crystal  space group  functional  result
ZrPt2Zn  Pmmn  r²SCAN  average QTAIM charge of Zr 1.84 e; average QTAIM charge of Pt -1.09 e; average QTAIM charge of Zn 0.34 e
Mg3Ga2S6  R3  r²SCAN  average QTAIM charge of Mg 1.68 e; average QTAIM charge of Ga 1.35 e; average QTAIM charge of S -1.29 e
CaMg2Bi2  P-3m1  r2SCAN+rVV10  average QTAIM charge of Ca 1.43 e; average QTAIM charge of Mg 1.53 e; average QTAIM charge of Bi -2.24 e
Y6Sb2AsTe3  C2/m  r2SCAN+rVV10  average QTAIM charge of Y 1.71 e; average QTAIM charge of Sb -1.87 e; average QTAIM charge of As -2.08 e; average QTAIM charge of Te -1.47 e
BaNi2Sn  R-3m  r²SCAN  average QTAIM charge of Ba 1.21 e; average QTAIM charge of Ni -0.47 e; average QTAIM charge of Sn -0.26 e
Ta4Nb2Au3C3  C2/c  r²SCAN  average QTAIM charge of Ta 1.59 e; average QTAIM charge of Nb 1.47 e; average QTAIM charge of Au -1.07 e; average QTAIM charge of C -2.02 e
Ti3S4  Cmmm  r²SCAN  average QTAIM charge of Ti 1.65 e; average QTAIM charge of S -1.24 e
L10 TiGa  -  r²SCAN  average QTAIM charge of Ti 0.95 e; average QTAIM charge of Ga -0.95 e
YNiGa  P-62m  r²SCAN  average QTAIM charge of Y 1.58 e; average QTAIM charge of Ni -1.13 e; average QTAIM charge of Ga -0.45 e
CoGeO3  R-3  r2SCAN+U  average QTAIM charge of Co 1.42 e; average QTAIM charge of Ge 2.52 e; average QTAIM charge of O -1.31 e
TiMoAl6  P4/mmm  r²SCAN  average QTAIM charge of Ti 0.87 e; average QTAIM charge of Mo -2.09 e; average QTAIM charge of Al 0.20 e
NiPS  P213  r²SCAN  average QTAIM charge of Ni 0.45 e; average QTAIM charge of P 0.22 e; average QTAIM charge of S -0.66 e
La6Bi3As2Se  C2/m  r2SCAN+rVV10  average QTAIM charge of La 1.59 e; average QTAIM charge of Bi -1.54 e; average QTAIM charge of As -1.75 e; average QTAIM charge of Se -1.42 e
PbBeSiO4  Cm  r²SCAN  average QTAIM charge of Pb 1.46 e; average QTAIM charge of Be 1.77 e; average QTAIM charge of Si 3.32 e; average QTAIM charge of O -1.64 e
C12H34N2Nd2O26P4  P-1  r2SCAN+rVV10  average QTAIM charge of N -1.07 e; average QTAIM charge of H 0.37 e; average QTAIM charge of Nd 2.37 e; average QTAIM charge of C 0.51 e; average QTAIM charge of P 3.69 e; average QTAIM charge of O -1.39 e
EuZn5  P6/mmm  r²SCAN  average QTAIM charge of Eu 1.26 e; average QTAIM charge of Zn -0.25 e
Ti2Si3  Fmmm  r²SCAN  average QTAIM charge of Ti 1.30 e; average QTAIM charge of Si -0.87 e
CoIrPt6  I4/mmm  r²SCAN  average QTAIM charge of Co 0.78 e; average QTAIM charge of Ir 0.00 e; average QTAIM charge of Pt -0.13 e
Nb14MoPt  P4/mmm  r²SCAN  average QTAIM charge of Nb 0.18 e; average QTAIM charge of Mo -0.69 e; average QTAIM charge of Pt -1.87 e
Ba8RhAs3Br4  R-3m  r2SCAN+rVV10  average QTAIM charge of Ba 1.32 e; average QTAIM charge of Rh -1.61 e; average QTAIM charge of As -1.84 e; average QTAIM charge of Br -0.86 e
Gd2AlSiI2  P3m1  r2SCAN+rVV10  average QTAIM charge of Gd 1.52 e; average QTAIM charge of Al 0.91 e; average QTAIM charge of Si -2.60 e; average QTAIM charge of I -0.68 e
ZrPd8Zn2  C2/m  r²SCAN  average QTAIM charge of Zr 1.83 e; average QTAIM charge of Pd -0.36 e; average QTAIM charge of Zn 0.51 e
CrNi5  P-62m  r²SCAN  average QTAIM charge of Cr 0.83 e; average QTAIM charge of Ni -0.17 e
Rh6SiB2  Immm  r²SCAN  average QTAIM charge of Rh -0.18 e; average QTAIM charge of Si 0.94 e; average QTAIM charge of B 0.08 e
Sr3Ag4Sn2  C2/m  r²SCAN  average QTAIM charge of Sr 1.39 e; average QTAIM charge of Ag -0.71 e; average QTAIM charge of Sn -0.67 e
K3Ac(PO4)2  P21/m  r²SCAN  average QTAIM charge of K 0.87 e; average QTAIM charge of Ac 2.40 e; average QTAIM charge of P 3.85 e; average QTAIM charge of O -1.59 e
CuTi2Te4  Fd-3m  r2SCAN+rVV10  average QTAIM charge of Cu 0.22 e; average QTAIM charge of Ti 1.47 e; average QTAIM charge of Te -0.79 e
Ba8Ga7  P213  r²SCAN  average QTAIM charge of Ba 1.03 e; average QTAIM charge of Ga -1.18 e
Ba2LaYSe4  P2/m  r2SCAN+rVV10  average QTAIM charge of Ba 1.26 e; average QTAIM charge of La 1.65 e; average QTAIM charge of Y 1.84 e; average QTAIM charge of Se -1.50 e
Ti6Sn2N  Fm-3m  r²SCAN  average QTAIM charge of Ti 0.91 e; average QTAIM charge of Sn -1.72 e; average QTAIM charge of N -1.99 e
Ba2Ag3Zn4Al  P-4m2  r²SCAN  average QTAIM charge of Ba 1.25 e; average QTAIM charge of Ag -0.63 e; average QTAIM charge of Zn -0.25 e; average QTAIM charge of Al 0.36 e
Sc2HfPd5  Pbam  r²SCAN  average QTAIM charge of Sc 1.65 e; average QTAIM charge of Hf 1.73 e; average QTAIM charge of Pd -1.01 e